First-principles data

When lanthanum-doped Hf0.5Zr0.5O2 in the polar Pca2_1 phase, La on 12.5% of cation sites with compensating V_O on 3.12% of O sites ((111) film at +2% biaxial strain, one quasi-random Hf14Zr14La4O62 cell) is calculated with PBEsol (remark: not checked against measurements; the polar phase is strongly distorted; linear only in small fields), the ⟨ε^S⟩, static relative permittivity is 30.9, the out-of-plane static dielectric constant at fixed strain is 28.6, the static relative permittivity εr along the long axis a at constant strain is 26.6, the ε22^S (static) is 31.8 and the static dielectric tensor component ε33 at fixed strain, with 3 along the polar axis c is 34.3.

When an O atom (bonded to 2 In, 1 Ga and 1 Zn; 3.22 Å from the defect) at an O vacancy (charge +2; the missing O was bonded to 2 In, 1 Ga and 1 Zn; nearest metals In at 2.3 Å, In at 2.3 Å, Zn at 2.5 Å, Ga at 2.9 Å and In at 3.3 Å) in amorphous phase of In-Ga-Zn-O with 5:1:3 cation stoichiometry is calculated with r2SCAN (remark: not checked against measurements; a learned potential made the glass; the structure isn't a minimum in HSE06; includes a lasting rearrangement of the glass; without the cell's charged background, about 0.2 eV higher per unit of positive charge; with the core hole its sign may differ), the O 1s binding energy shift without final-state effects, relative to the O average in the defect-free film is 0.69 eV and the defect-induced initial-state shift in the O 1s binding energy of the same atom is 0.06 eV.

When the reaction 1/2 [Al(N(CH3)2)3]2(g) + CoCp(CO)2(g) + H2(g) → CoAl(s) + CH3CHCH2(g) + 3 CH3NCH2(g) + C2H4(g) + 2 CO(g) is calculated with ωB97M(2) with measured sublimation enthalpies and rev-vdW-DF2's formation energy of the solid (remark: the same calculation in ωB97M-V missed its lab check), the enthalpy of reaction at 298 K is 6.32 eV.

When gaseous V(O)Et3 is calculated with PBE0-D3(BJ), the V-O bond distance, center to ligand is 1.559 Å, the V-C bond distance, center to ligand is 2.004 Å, the IAO atomic charge at the V centre is 1.33 e and the Bader charge of the central V atom is 1.89 e.

We ran BEEF-vdW on rev-vdW-DF2 geometries on an ordered monolayer of the carboxylic acid C11H5F17O2 (R-COOH → RCOO* + ½ H2, R = 1H,1H,2H,2H-perfluorodecyl) on clean Cu(100) (2.25 molecules per nm², 1 per cell) (remark: this kind of calculation missed its lab check; such changes were mostly too negative) and found that its work function difference (coated minus uncoated) is 0.27 eV.

When one impact of a neutral 25 eV Ar atom on Si(100)-(2×1), with one Cl on each dimer atom (incident along the normal, aimed at a point 0.1 Å from the highest Si atom, on a line that passes 0.75 Å from Cl 1.9 Å above the top and 0.10 Å from Si at the top, slab at 0 K) is calculated with r2SCAN molecular dynamics (remark: one trajectory, not a mean), the kinetic energy of the retained atoms at the end of the 449 fs run is 6.64 eV, the increase in potential energy at the end of the 449 fs run is 10.02 eV and the energy dissipated by the damping representing the surrounding solid by the end of the 449 fs run is 7.73 eV.

When Pca2₁ Hf0.5Zr0.5O2 with Y on 12.5% and Nb on 12.5% of the cation sites (stress-free, one quasi-random Hf12Zr12Y4Nb4O64 cell, single domain, axis 1 the long one and 3 along the polarization as counted from fluorite) is calculated with LDA (remark: not checked against measurements), the piezoelectric charge constant d33 is -3.6 pm/V, the piezoelectric charge constant d31 is -1.9 pm/V, the piezoelectric charge constant d32 is -2.3 pm/V, the piezoelectric charge constant d15 is -2.3 pm/V, the piezoelectric charge constant d24 is 9.7 pm/V and the d33,f (clamped film, along c) is -5.01 pm/V.

We ran ωB97M-V/C-PCM//B3LYP-D4 on the aqueous cleavage of the In-N bond of InCl2(H2O)-NH2 (a cluster model of InN) by acid hydrolysis with H3O⁺ (3 further explicit waters, etchant at 1 mol/L, hydrolysis) (remark: this method missed its lab check; the metal has fewer neighbors than in many solids, so may react far more easily than its film; the metal may hold too few waters; ωB97M-V's barriers on metals are below measured ones) and found that its largest free energy barrier at 25 °C measured from the reactants or any preceding minimum is 71.2 kJ/mol and its log10 of the Eyring rate constant per bond (s⁻¹) at 25 °C and 1 M etchant is 0.3.

When the reaction BH* → B* + H* (decomposition of an adsorbed fragment; the group's H moves to a surface Ge atom that is bonded to its site) bridging neighbouring atoms of two dimers in one row (Si and Si) on otherwise clean Si0.5Ge0.5(001)-(2×1) strained to the Si lattice constant (−2.0%) (2.36 nm² cell) is calculated with transition-state theory on r2SCAN+rVV10 (remark: this method missed its lab check on barriers; one random arrangement of the alloy; the reference surface relaxed to a lower form; the surface rearranged as it relaxed), the log10 of the rate constant in s⁻¹ at 400 °C is -1.2, the log10 of the rate constant in s⁻¹ at 600 °C is 2.2, the log10 of the rate constant in s⁻¹ at 800 °C is 4.3 and the log10 of the rate constant in s⁻¹ at 1000 °C is 5.8.

We ran r2SCAN-D4/SMD//B3LYP-D4 on the aqueous cleavage of the Al-O bond of [C2H8AlO8]⁺ (SMILES O=C1[O][Al+:1](<-[OH2])(<-[OH2])(<-[OH2])(<-[OH2:2])[O]C1=O, between its mapped atoms) by water (3 further explicit waters, in pure water, water exchange) (remark: this method missed its lab check) and found that its reactant-complex free energy at 25 °C, referenced to the free reactants is -26.0 kJ/mol, its Gibbs energy of activation Δ‡G from separated reactants (aluminum–oxygen bond cleavage, T = 25 °C) is 10.2 kJ/mol and its Gibbs free energy change from the separated reactants to the product complex at 25 °C is -29.6 kJ/mol.

When the reaction Si-C + H2 → Si-H + H-C of one molecule with one Si-C bond in amorphous SiBCN (hydrogen content 8 at.%, cell composition Si28B24N54C8H10) (at one 1.9 Å bond picked as typical, with the attacked Si bonded to 3 N and 1 C, and the leaving C to 2 B and 2 Si at angles of 99°, 107° and 119° to the bond) is calculated with transition-state theory on r2SCAN+rVV10 (remark: not checked against measurements; the glass is a bond-switching model; other bonds change too; this glass's gap and easiest reactions may be those of defects; may be several orders of magnitude too high; no tunnelling or back reaction), the log₁₀ of the elementary-step rate constant in s⁻¹ once the molecule has reached the bond, at 25 °C is -50.8 and the decadic logarithm of the rate in s⁻¹, normalised per bond, with the dissolved molecules in equilibrium with 1 bar of gas at 25 °C is -52.4.

When a molybdenum dopant on an aluminum site in normal spinel magnesium aluminate (in the growth that favours it most, with chemical potentials relative to the elements of 0 eV for Mo and -3.48 eV for Al) is calculated with r2SCAN with HSE06 band edges (remark: an unsure finite-size correction; not checked against measurements), the ΔEf(q = +3) with the Fermi energy at the VBM is -5.57 eV.

We ran r2SCAN on H_i migration in IGZO (InGaZnO4) in No. 10 (with its cations ordered, path: the lowest for long-range travel along one line, charge +1) (remark: not checked against measurements) and found that its migration barrier is 0.37 eV.

When an O atom (bonded to H and C, and to Hf of the surface) of intact adsorbed iPrOH on amorphous HfO2 with 6.7 OH per nm² (coverage 0.84 per nm²) is calculated with r2SCAN on r2SCAN+rVV10 geometries (remark: one small patch, and a learned potential made the glass), the Bader atomic charge q(O) in the electronic ground state is -1.21 e, the atoms-in-molecules (AIM) charge on O with the core vacancy present and its charge counted is -0.75 e and the adsorbate Bader electron gain in the core-hole state (overstates charge transfer) is 0.16.

We ran PBEsol + Boltzmann transport with a constant mean free path on RhYGe in No. 62 (r2SCAN structure, axes b < a < c) (remark: the same calculation in r2SCAN missed its lab check) and found that its Hall carrier density at 295 K from the absolute value of the average Hall coefficient is 12.9 ×10²² cm⁻³ and its ratio of Hall mobility to mean free path (in nm) at 295 K is 0.218 cm² V⁻¹ s⁻¹.

When an In atom (bonded to 6 O; 3.75 Å from the defect) at an O vacancy holding one H (charge -1; as H on metal; the missing O was bonded to 4 In; nearest metals In at 1.9 Å, In at 2.2 Å, In at 2.3 Å, In at 2.7 Å and Zn at 2.9 Å) in amorphous In-Zn-O with In:Zn = 1:2 is calculated with r2SCAN (remark: not checked against measurements; a learned potential made the glass; it may ionize in a larger cell; metals trap two of the electrons, and in HSE06 such forms are almost never as stable as charge +1; without the cell's charged background, about 0.2 eV higher per unit of positive charge; with the core hole its sign may differ), the In 1s binding energy shift without final-state effects, relative to the In average in the defect-free film is -0.59 eV and the defect-induced initial-state shift in the In 1s binding energy of the same atom is -0.21 eV.